Simulation summary

r2SCAN+D4 gives ZnAlBO4 (I-4) (+1.6% biaxial strain in the (001) plane) a static dielectric constant ε<sub>0</sub> of 6.9.
DFT (PBEsol) predicts that ZnCdSn3O8 (Cm) (+1.5% uniaxial strain along [010]) (remark: doubtful) has a static dielectric constant ε<sub>0</sub> of 12.0.
r2SCAN meta-GGA predicts that monoclinic AuAlS<sub>2</sub> (C2/c, #15) (biaxially strained by +1.5% in the (001) plane, cell otherwise fixed) has a static dielectric constant ε<sub>0</sub> of 12.5.
DFT (PBEsol) predicts that tetragonal KNaSe (P4/nmm, #129) has a static dielectric constant ε<sub>0</sub> of 9.0.
DFT (PBEsol) predicts that orthorhombic ordered Mg<sub>0.5</sub>Zn<sub>0.5</sub>S<sub>0.25</sub>Te<sub>0.75</sub> (Pmm2, #25) (+2% uniaxial deformation along [100]) (remark: doubtful) has a static dielectric constant ε<sub>0</sub> of 10.1.
DFT (PBEsol) gives monoclinic ordered LuCuSTe<sub>0.5</sub>Se<sub>0.5</sub> (Cm, #8) (remark: doubtful) a static dielectric constant ε<sub>0</sub> of 16.8.
DFT (PBEsol) predicts that tetragonal ZnInAlTe<sub>4</sub> (I-4, #82) (remark: doubtful) has a static dielectric constant ε<sub>0</sub> of 12.3.
DFT (PBEsol) gives BaTe (Pm-3m) (-1% biaxial strain in the (001) plane) (remark: doubtful) a static dielectric constant ε<sub>0</sub> of 27.9.
DFT (PBEsol) predicts that wurtzite gallium mononitride has a static dielectric constant ε<sub>0</sub> of 10.5. Experimentally, it has a static permittivity of 8.9 (300 K).
r2SCAN+D3(BJ)-ATM gives monoclinic Zr<sub>2</sub>TiS<sub>3</sub>H<sub>3</sub>Cl<sub>3</sub> (Cm, #8) a static dielectric constant ε<sub>0</sub> of 10.5.
DFT (PBEsol) predicts that Sr2Sb2O7 (Imma) (-2.4% biaxial strain in the (001) plane) has a static dielectric constant ε<sub>0</sub> of 15.5.
r2SCAN+D4 predicts that tetragonal CsCaP (P4/nmm, #129) (biaxially strained by +1% in the (001) plane, cell otherwise fixed) has a static dielectric constant ε<sub>0</sub> of 11.8.
DFT (PBEsol) gives rhombohedral Ba<sub>2</sub>AuO<sub>2</sub>I (R-3m, #166) a static dielectric constant ε<sub>0</sub> of 9.1.
r2SCAN+D3(BJ)-ATM predicts that trigonal CsLiZrF<sub>6</sub> (P312, #149) has a static dielectric constant ε<sub>0</sub> of 6.0.
r2SCAN meta-GGA predicts that Rb2CaCl2I2 (I4/mmm) has a static dielectric constant ε<sub>0</sub> of 7.0.
DFT (PBEsol) gives triclinic PbCd<sub>5</sub>Te<sub>3</sub>S<sub>3</sub> (P1, #1) (remark: doubtful) a static dielectric constant ε<sub>0</sub> of 12.7.
DFT (PBEsol) predicts that tetragonal ordered In<sub>0.5</sub>Al<sub>0.5</sub>P (I-42d, #122) has a static dielectric constant ε<sub>0</sub> of 12.1.
r2SCAN meta-GGA predicts that triclinic K<sub>6</sub>B<sub>2</sub>AsP<sub>3</sub> (P1, #1) has a static dielectric constant ε<sub>0</sub> of 8.7.
DFT (PBEsol) gives monoclinic RbCdClBr<sub>2</sub> (P2<sub>1</sub>/m, #11) a static dielectric constant ε<sub>0</sub> of 8.4.
r2SCAN meta-GGA predicts that monoclinic BAl<sub>2</sub>N<sub>3</sub> (Cc, #9) (biaxially strained by +2% in the (100) plane, cell otherwise fixed) has a static dielectric constant ε<sub>0</sub> of 9.9.
r2SCAN meta-GGA predicts that monoclinic Na<sub>3</sub>GaP<sub>2</sub>O<sub>8</sub> (C2/m, #12) has a static dielectric constant ε<sub>0</sub> of 11.2.
DFT (PBEsol) predicts that BaPb3O4 (I4mm) (+0.75% uniaxial strain along [100]) has a static dielectric constant ε<sub>0</sub> of 18.2.
r2SCAN meta-GGA predicts that A-type Y2O3 (P-3m1) (+2.4% biaxial strain in the (0001) plane) has a static dielectric constant ε<sub>0</sub> of 21.0. As measured, unstrained Y2O3 (cubic, Ia-3) has a static permittivity of 15.
DFT (PBEsol) predicts that tetragonal ordered Cs<sub>0.5</sub>Na<sub>0.5</sub>MgAs<sub>0.75</sub>P<sub>0.25</sub> (I4mm, #107) (external pressure of 8 GPa) (remark: doubtful) has a static dielectric constant ε<sub>0</sub> of 13.1.